Calculated properties

| formula | symmetry | theory | result |
|---|---|---|---|
| Ca1 Mg1 Sc2 | P4mm | r²SCAN | DOS at EF 0.80 per eV per atom |
| As3 Cs3 Ru2 | P21/m | r2SCAN+rVV10 | mean atomic volume 29.0 Å3/atom |
| Cu4 In2 Mg1 Sc1 | P4/mmm | r²SCAN | ε′(633 nm) -6.8; ε″(633 nm) 24 |
| Br2 I1 Rh1 | C2/m | r2SCAN+rVV10 | effective electron mass in the c direction 1.4 m₀; effective electron mass along a* 2.1 m₀; electron mass parallel to the b-axis 2.3 m₀ |
| Ba4 Ir3 O12 Sr1 | C2/m | r²SCAN | number of 5p electrons per barium atom in filled states 5.9; occupied Ba 5p band center relative to the Fermi level -12.43 eV; number of 5d electrons per iridium atom in filled states 6.4; occupied Ir 5d band center relative to the Fermi level -4.57 eV; number of 2p electrons per oxygen atom in filled states 5.0; occupied O 2p band center relative to the Fermi level -3.76 eV |
| La2 Na3 Pr1 Te6 | C2/m | r2SCAN+rVV10 | ΔE(VB1–VB2) 0.00 eV |
| H6 Ir1 K2 Rb1 | Fm-3m | r²SCAN | calculated bandgap 3.78 eV |
| Ca3Rh6Ge5 | Pmmn | r²SCAN | mean Bader charge on calcium atoms 1.41 e; mean Bader charge on rhodium atoms -0.69 e; mean Bader charge on germanium atoms -0.02 e |